DFT results

According to r2SCAN meta-GGA, the 24 In atoms in amorphous InGaZnO4 of low density (5.24 g/cm³) (defect-free, quenched sample 4) (remark: not checked against measurements; a learned potential made the glass) has an average initial-state In 1s binding energy shift of the 18 atoms coordinated by 5 O, relative to the average over all In atoms of -0.03 eV and an average initial-state In 1s binding energy shift of the 4 atoms coordinated by 6 O, relative to the average over all In atoms of -0.18 eV.